{"formula": "[RuO4(OH)]⁻(aq)", "case": "trigonal-bipyramidal geometry, singlet state", "xc": "B3LYP-D4/C-PCM with 12 explicit outer waters", "remark": "a relaxation didn't converge", "average Ru=O bond length [angstrom]": 1.698, "d_avg(Ru–OH) [angstrom]": 2.276, "average number of HBs donated to the outer solvating waters": 0.3, "avg. no. of H-bonds accepted from outer H₂O": 4}
{"formula": "aqueous [RuO3(OH)(H2O)]⁻", "case": "trigonal bipyramidal, triplet", "xc": "B3LYP-D4/C-PCM with 12 explicit outer waters", "average Ru=O bond length [angstrom]": 1.748, "d_avg(Ru–OH) [angstrom]": 1.980, "d_avg(Ru–OH₂) [angstrom]": 2.176, "average number of HBs donated to the outer solvating waters": 3, "avg. no. of H-bonds accepted from outer H₂O": 6.5}